We ran GGA-PBE on CaFe2P2 (I4/mmm) and found that its density of states within about 0.2 eV of the Fermi level is 0.426 states/eV per atom. When Ti₂HfCN₂ (Imm2, no. 44) (+1% strain along the [100] axis, no transverse cell relaxation) is calculated with GGA-PBE, the density of states within about 0.2 eV of the Fermi level is 0.367 states/eV per atom. We ran GGA-PBEsol on omega-phase titanium and found that its density of states within about 0.2 eV of the Fermi level is 0.945 states/eV per atom and its mean Fermi velocity is 2.320 10⁵ m/s. When zirconium trichloride (P6₃/mcm, no. 193) (biaxial ε_∥ = +2%, (112̄0) plane) is calculated with r2SCAN+rVV10 (remark: doubtful), the density of states within about 0.2 eV of the Fermi level is 0.287 states/eV per atom. When Sn₂GeSi (Pmm2, no. 25) (biaxial ε_∥ = -0.75%, (100) plane) is calculated with GGA-PBE, the density of states within about 0.2 eV of the Fermi level is 0.061 states/eV per atom. When La₂BiAlO₆ (P4/mmm, no. 123) is calculated with LDA (remark: doubtful), the density of states within about 0.2 eV of the Fermi level is 0.152 states/eV per atom. When europium telluride (Fm3̄m, no. 225) is calculated with PBEsol+U (remark: doubtful), the density of states within about 0.2 eV of the Fermi level is 0.052 states/eV per atom and the spin polarisation near the Fermi level is 98.55 %. When PtNi3Si4 (Pm) (+1% biaxial strain in the (001) plane) is calculated with GGA-PBE, the density of states within about 0.2 eV of the Fermi level is 0.298 states/eV per atom, the energy relative to the unstrained cell is 2.138 meV/atom and the mean in-plane stress, positive in tension is 2.630 GPa. When Fe4Co3Ni (I4/mmm) is calculated with GGA-PBEsol, the density of states within about 0.2 eV of the Fermi level is 1.037 states/eV per atom, the spin polarisation near the Fermi level is -69.86 % and the largest spin moment on one atom is 2.819 μB. When CaTaO₃ (Pm3̄m, no. 221) (in the unit cell of SrTaO₃) is calculated with GGA-PBEsol, the density of states within about 0.2 eV of the Fermi level is 0.238 states/eV per atom, the shear modulus (Hill average) is 58.44 GPa, the Young's modulus (Hill average) is 158.2 GPa, the elastic constant C11 is 384.7 GPa, the elastic constant C12 is 77.78 GPa and the elastic constant C44 is 26.49 GPa. When Nb₂Cr₂CN (P4mm, no. 99) (biaxial ε_∥ = -2.25%, (001) plane) is calculated with LDA, the density of states within about 0.2 eV of the Fermi level is 0.346 states/eV per atom, the energy relative to the unstrained cell is 26.66 meV/atom and the mean in-plane stress, positive in tension is -18.36 GPa. When ZnB4Ge (Pmmm) is calculated with r²SCAN, the density of states within about 0.2 eV of the Fermi level is 0.200 states/eV per atom. We ran GGA-PBEsol on NaSr₂TaS₆ (Fm3̄m, no. 225) and found that its density of states within about 0.2 eV of the Fermi level is 0.780 states/eV per atom. When a nanosheet of V₂MoReS₈ is calculated with r²SCAN, the density of states within about 0.2 eV of the Fermi level is 0.362 states/eV per atom. When MoIrCoNi (Pmmm, no. 47) is calculated with LDA, the density of states within about 0.2 eV of the Fermi level is 1.065 states/eV per atom and the mean Fermi velocity is 2.448 10⁵ m/s. When MnCo3PbSn3 (R3) is calculated with optB88-vdW, the density of states within about 0.2 eV of the Fermi level is 0.823 states/eV per atom, the spin polarisation near the Fermi level is -51.51 % and the largest spin moment on one atom is 2.456 μB. We ran GGA-PBEsol on TiNiSi₄ (R3̄m, no. 166) ([11̄00] axis strained uniaxially by -1.5%) and found that its density of states within about 0.2 eV of the Fermi level is 0.342 states/eV per atom, its energy relative to the unstrained cell is 1.626 meV/atom and its uniaxial stress, positive in tension is -2.310 GPa. We ran LDA on Si₉C (Imm2, no. 44) (+2.25% shear deformation between [001] and [010]) and found that its density of states within about 0.2 eV of the Fermi level is 0.040 states/eV per atom. We ran SCAN on Cd3B2Si3C2 (P-6m2) and found that its density of states within about 0.2 eV of the Fermi level is 0.227 states/eV per atom. We ran LDA (VWN) on Ag (Im-3m) and found that its density of states within about 0.2 eV of the Fermi level is 0.279 states/eV per atom and its mean Fermi velocity is 13.75 10⁵ m/s. When AgLiTa2S6 (Cmmm) (at 1.5 GPa) is calculated with rev-vdW-DF2, the density of states within about 0.2 eV of the Fermi level is 0.220 states/eV per atom. When Zr₂TiPtSi₄ (Pm, no. 6) (biaxial ε_∥ = +2%, (001) plane) is calculated with WC, the density of states within about 0.2 eV of the Fermi level is 0.503 states/eV per atom. We ran AM05 on RhPtAl₂ (P4/mmm, no. 123) and found that its density of states within about 0.2 eV of the Fermi level is 0.398 states/eV per atom and its mean Fermi velocity is 6.238 10⁵ m/s. We ran GGA-PBE on PbZn₂PSb (P4mm, no. 99) and found that its density of states within about 0.2 eV of the Fermi level is 0.373 states/eV per atom.